{"compound": "O/Ir(111) with 3.9 O atoms nm⁻² adsorbed on the originally clean surface", "system": "removal of one surface atom as IrO3(g), cell area 0.76 nm²", "method": "rev-vdW-DF2//r2SCAN+rVV10", "remark": "not checked against measurements; an upper bound", "removal energy (at the easiest site found, with any ligands taken from the surface) [eV]": 6.58}
{"compound": "NH₂/NH₃-terminated GaN(0001) (3:1, one ligand on every top Ga) after HCl adsorption at 1.0 nm⁻²", "system": "removal of one surface atom as NH3(g), cell area 1.05 nm²", "method": "r2SCAN+rVV10", "remark": "not checked against measurements; a rebuilt layer, which a real surface needn't reach; an upper bound; the polar slab has an unscreened field", "removal energy (at the easiest site found, with any ligands taken from the surface) [eV]": 1.19}
{"compound": "Ge(100)-(2×1), with one H on each dimer atom, after replacing 6.3 H per nm² by Cl", "system": "removal of one surface atom as GeCl4(g), 1.28 nm² cell", "method": "HSE06//r2SCAN+rVV10", "remark": "not checked against measurements; an upper bound", "removal energy (at the easiest site found, with any ligands taken from the surface) [eV]": 3.91}
{"compound": "Br/InP(110) with 10.9 Br atoms nm⁻² adsorbed on the originally clean surface", "system": "removal of one surface atom as PBr3(g), cell area 1.47 nm²", "method": "rev-vdW-DF2//r2SCAN+rVV10", "remark": "not checked against measurements; a rebuilt layer, which a real surface needn't reach; an upper bound", "removal energy (at the easiest site found, with any ligands taken from the surface) [eV]": 2.62}